First-principles data

When Hf$_{2}$Ti$_{2}$Cr$_{3}$N$_{7}$ (R3m, No. 160) (12 GPa) is calculated with r2SCAN, the magnetic moment is 0.4 μB/atom.
When Fe3In4 (C2/m) (at 8 GPa) is calculated with r2SCAN, the magnetic moment is 0.0 μB/atom.
When FeSn$_{2}$ (I4/mcm, No. 140) is calculated with r2SCAN+rVV10, the magnetic moment is 0.6 μB/atom.
When FeTe (Fm$\bar{3}$m, No. 225) (keeping the GaTe lattice) is calculated with WC, the magnetic moment is 1.7 μB/atom.
We ran r2SCAN on Li4FeAs2 (Immm) and found that its magnetic moment is 0.5 μB/atom.
We ran PBEsol on Ru4Rh3Co (Pm) (+1.6% biaxial strain in the (001) plane) and found that its magnetic moment is 0.2 μB/atom.
When Cr10FeCo (I4/mmm) is calculated with r2SCAN (remark: doubtful), the magnetic moment is 0.4 μB/atom.
When TaVGe (P-62m) is calculated with LDA, the magnetic moment is 0.2 μB/atom.
We ran N12 on EuHg (Pm$\bar{3}$m, No. 221) and found that its magnetic moment is 3.5 μB/atom.
We ran r2SCAN on LiGaMn2O6 (R3) (spins alternating (0001) planes) and found that its magnetic moment is 0.0 μB/atom.
We ran HSE06 on MnWN$_{2}$ (P6$_{3}$/mmc, No. 194) and found that its magnetic moment is 1.2 μB/atom.
When Mn$_{2}$NiGa$_{3}$ (P4/mmm, No. 123) is calculated with BLYP, the magnetic moment is 0.8 μB/atom.